In2Ga2STe5 [Cm], +3% biaxial strain in the (100) plane
functional: DFT-HSE06
calculated electronic band gap: 0.7 eV

In5SbTe9 [P31m, no. 157]
functional: DFT (LDA)
density of states within about 0.4 eV of the Fermi energy: 0.392 states/eV per atom

alpha-CO [P213]
functional: r2SCAN+D3(BJ)
mean atomic volume: 20 A^3/atom

BaCaRh4In2 [P2/m, no. 10], biaxially strained by +1.2% in the (001) plane
functional: DFT-PBEsol
calculated electronic band gap: 0.0 eV

LaPtGeSi [Cmcm, no. 63]
functional: DFT-HSE06
formation energy: -1.2 eV per atom

AgAlO2 [P63/mmc, no. 194], biaxially strained by +2.4% in the (11-20) plane
functional: DFT-HSE06
strain perpendicular to the (11-20) plane: -1.064 %

IrPd3 [Pm-3m, no. 221]
functional: SOGGA
bulk modulus B: 261 GPa

Ag3AsO3 [R3c]
functional: rSCAN
hole effective mass (harmonic mean over directions): 1.095 m0

CIN [Pmmn, no. 59], under an applied pressure of 1.5 GPa
functional: optB88-vdW
mean atomic volume: 23 A^3/atom

Li5HF4 [R-3m, no. 166], biaxially strained by +3% in the (0001) plane
functional: DD-RSH-CAM
remark: doubtful: the k-mesh, or the interpolation on it, may be too coarse
calculated min. direct gap: 9.642 eV

benitoite-type BaSi4O9
functional: evGW@r2SCAN
calculated min. direct gap: 7.839 eV

VSnSe3Te [C2/m], on the lattice of VPtSe3Te
functional: r2SCAN+rVV10
net magnetization: 0.3 μ_B/atom

Sc2GeO5 [C2/c, no. 15], uniaxial strain ε = -2% along [010]
functional: DFT-r2SCAN
static relative permittivity: 11

monoclinic WO3 [P21/c], +1.5% shear strain between [010] and [001]
functional: MACE-MPA-0 (machine-learned potential)
τ: 0.692 GPa

Bi2O2S [Pnnm]
functional: DFT-r2SCAN
remark: doubtful: the cell's symmetry or starting geometry may have kept it from a lower structure
median photon energy of the optical transitions: 4.563 eV

Sb2Se2Te [R3m], +2.4% shear strain between [11-20] and [0001]
functional: PBEsol+D3(BJ)
E_strain: 2.441 meV/atom
τ: 1.176 GPa